Simulation summary

At the r²SCAN+rVV10 level, zinc blende Al0.75Sc0.25N with Y on 16.7% of the cation sites (stress-free, one quasi-random Al28Sc12Y8N48 cell) shows an effective coordination number of Al of 4.0, a mean bond length of Al of 1.924 Å, an effective coordination number of Sc of 4.0, a mean bond length of Sc of 2.079 Å, an effective coordination number of Y of 4.0 and a mean bond length of Y of 2.218 Å.
At the r²SCAN+rVV10 level, w-AlN:Sc with Sc at 25% of cation sites ((0001) film at -3% biaxial strain, one quasi-random Al36Sc12N48 cell) shows an effective coordination number of Al of 4.0, a mean bond length of Al of 1.878 Å, an effective coordination number of Sc of 4.0, a mean bond length of Sc of 2.045 Å, an effective coordination number of N of 3.8 and a mean bond length of N of 1.906 Å.